Calculated properties

formula & functional & remark & upper-limit estimate of log10(k$_∞$ / s⁻¹) at T = 200 °C & upper-limit estimate of log10(k$_∞$ / s⁻¹) at T = 300 °C & upper-limit estimate of log10(k$_∞$ / s⁻¹) at T = 400 °C \\
\hline
the gas-phase reaction LaCp2(OH) → LaCp2 + OH & a collision-limit estimate on PBE0-D3(BJ) & not checked against measurements & -37.6 & -28.0 & -21.2 \\
gas-phase reaction Y(OMe)3 → Y(OMe)2 + OMe & a collision-limit estimate on PBE0-D3(BJ) & not checked against measurements & -29.6 & -21.2 & -15.3 \\
gas-phase reaction LaCp2F → LaCp2 + F & a collision-limit estimate on r²SCAN-D4//PBE0-D3(BJ) & not checked against measurements & -54.4 & -42.0 & -33.2 \\
gas-phase reaction CuMe → Cu + Me & a collision-limit estimate on CCSD(T)//PBE0-D3(BJ) & not checked against measurements; the program warned about an electronic state & -11.1 & -6.3 & -3.0 \\